Computed values

At the PBE level, Hf3ZrO8 [Amm2] (+1.6% biaxial strain in the (001) plane, other dimensions held) shows a mean in-plane stress, positive in tension of 8.695 GPa.
According to PBEsol, intermetallic GaAl2 [P-3m1, no. 164] (-1.2% equibiaxial strain in (0001)) (remark: doubtful: the k-mesh, or the interpolation on it, may be too coarse) has a mean in-plane stress, positive in tension of -2.284 GPa.
According to LDA, indium scandium zinc oxide (InScZnO4) [R3m, no. 160] (+2% equibiaxial strain in (0001)) has a mean in-plane stress, positive in tension of 6.145 GPa.
According to PBE, SiSn [P63mc, no. 186] (+0.5% equibiaxial strain in (0001)) (remark: doubtful) has a mean in-plane stress, positive in tension of 0.830 GPa.
According to PBE, barium titanium tin oxide (Ba2TiSnO6) [P4/mmm, no. 123] (+4.5% equibiaxial strain in (001)) has a mean in-plane stress, positive in tension of 10.31 GPa.
According to PBEsol, rhombohedral Sb ((10-10)-plane biaxial strain: -2.25%, cell clamped out of plane) has a mean in-plane stress, positive in tension of -2.716 GPa.
According to PBEsol, zinc indium selenide (ZnIn2Se4) [I-4, no. 82] (+2% equibiaxial strain in (001)) has a mean in-plane stress, positive in tension of 0.927 GPa.
At the rev-vdW-DF2 level, tin molybdenum sulfide (SnMoS4) [P-6m2, no. 187] (-2.4% equibiaxial strain in (0001)) shows a mean in-plane stress, positive in tension of -6.073 GPa.
At the PBEsol level, indium gallium aluminum antimonide (InGaAl2Sb4) [P3m1, no. 156] ((0001)-plane biaxial strain: -3%, cell clamped out of plane) shows a mean in-plane stress, positive in tension of -4.155 GPa.
According to PBEsol, Sn5SiGe6 [P3m1] (-2% biaxial strain in the (11-20) plane) has a mean in-plane stress, positive in tension of -2.303 GPa.
At the PBE+D3(BJ) level, nevskite (BiSe) [P-3m1] (-4.5% biaxial strain in the (0001) plane) shows a mean in-plane stress, positive in tension of -3.513 GPa.
According to r2SCAN+rVV10, AlB3N4 [C2/m, no. 12] (-0.5% equibiaxial strain in (001)) has a mean in-plane stress, positive in tension of -3.425 GPa.
According to PBEsol, Sn2GeTe3 [P-3m1, no. 164] (+1% equibiaxial strain in (11-20)) has a mean in-plane stress, positive in tension of 0.927 GPa.
At the PBEsol level, W2MoO9 [Cmmm] (-3% biaxial strain in the (010) plane) shows a mean in-plane stress, positive in tension of -16.78 GPa.
At the PBEsol level, intermetallic PtAgCuAl [Pmmm, no. 47] ((001)-plane biaxial strain: +2%, cell clamped out of plane) (remark: doubtful) shows a mean in-plane stress, positive in tension of 6.899 GPa.
According to PBE, cesium nickel cadmium oxide (Cs6NiCdO2) [P-6m2, no. 187] (-1.5% equibiaxial strain in (10-10)) has a mean in-plane stress, positive in tension of -0.250 GPa.
According to PBEsol, cesium gold copper oxide (Cs6AuCuO2) [P-6m2, no. 187] ((0001)-plane biaxial strain: +1%, cell clamped out of plane) (remark: doubtful) has a mean in-plane stress, positive in tension of 0.281 GPa.
According to PBEsol, zinc oxide (ZnO) (-2.4% equibiaxial strain in (0001)) has a mean in-plane stress, positive in tension of -5.312 GPa.
According to PBE, niobium tungsten oxide (NbWO4) [Cmmm, no. 65] ((001)-plane biaxial strain: +1.6%, cell clamped out of plane) has a mean in-plane stress, positive in tension of 9.405 GPa.
According to PBEsol, zirconium tungsten oxide (ZrWO5) [Pm, no. 6] (-4.5% equibiaxial strain in (100)) has a mean in-plane stress, positive in tension of -9.825 GPa.
At the PBEsol level, Li2ZrMoO4 [P-6m2] (+3% biaxial strain in the (0001) plane) (remark: doubtful) shows a mean in-plane stress, positive in tension of 9.570 GPa.
According to PBEsol, GaBAs2 [R3m] (+3% biaxial strain in the (0001) plane) has a mean in-plane stress, positive in tension of 5.276 GPa.
According to PBE, tridymite-type AlPO4 [P63mc, no. 186] (-2.4% equibiaxial strain in (0001)) has a mean in-plane stress, positive in tension of -5.123 GPa.
At the PBE level, R-Nb2O5 [C2/m] (-1% biaxial strain in the (001) plane) shows a mean in-plane stress, positive in tension of -3.630 GPa.